Simulation summary

We ran PW91 on the (101) surface of Pb4SiGe (P4/mmm) (16.6 Å film) (remark: doubtful: it includes the strain energy of another functional's geometry) and found that its surface energy σ is 0.37 J/m^2.
When AlF3 (R-3c) is measured, the formation enthalpy is -1504.1 kJ/mol (hexagonal, 298 K). When α-AlF3 (#167) is calculated with PBEsol (remark: doubtful: it includes the strain energy of another functional's geometry), the formation enthalpy is -3.62 eV/atom.
When Nb substituting for W in a sheet of WSe2 (6.25% Nb) is calculated with PBE, the work function Φ is 5.11 eV.
When a Cu atom occupying a Zn lattice site in Cd2ZnTe3 (#119) (1 in 5) is calculated with PBEsol+D3 (remark: doubtful: it includes the strain energy of another functional's geometry), the energy of substitution is 1.11 eV.
We ran r2SCAN on S substituting for N in rock-salt TiN (Fm-3m) (1 in 16) (remark: doubtful) and found that its energy of substitution is 3.02 eV.
When a two-dimensional (2D) nanosheet of MnNiTe2 (#160) (1 layer) is calculated with rev-vdW-DF2, the average nearest-neighbour interatomic distance is 2.562 Å, the thickness excluding van der Waals radii is 3.818 Å and the cell length a is 3.924 Å.
We ran PBEsol on Y2Ni2Al(100) (#71) (6.2 Å film) and found that its surface energy σ is 1.53 J/m^2.
When a film, in (001) orientation, of HfO2 (about 8 Å thick, with W for the outermost Hf) is calculated with PBEsol, the electron affinity χ is 3.59 eV.
When Nb2AsP (Pc) is calculated with r2SCAN, the enthalpy of mixing ΔH_mix from the I41md end members NbP and NbAs is 17.03 meV/atom.
When the (11-20) surface of K2Pb2PSb (P3m1) (8.9 Å film) is calculated with PBE, the surface energy σ is 0.32 J/m^2.
When CsRbSnBr2I4 (#8) is calculated with PBE (remark: doubtful), the mh* (harmonic average over directions) is 1.432 m₀.
When a Ga atom occupying a Si lattice site (site 4 of 5) in SnSi5C4Ge2 (#156) (1 in 15) is calculated with PBEsol, the average DOS within approximately ±0.4 eV of the Fermi level is 0.132 states/eV per atom.